crystal & symmetry & theory & remark & enthalpy of mixing ΔH_mix from the Pmn21 end members Cu2ZnSnS4 and Cu2ZnSnSe4 [meV per atom] \\
\hline
orthorhombic SnZnCu2Se2S2 & Pmn21 & LAK & doubtful: it includes the strain energy of another functional's geometry & 9.726 \\